DFT results

compound, symmetry, system, theory, calculated band-gap energy [eV]
(110)-oriented Ag₃Al₇ surface, C2/m, d_slab = 11.5 Å, DFT-PBEsol, 0.00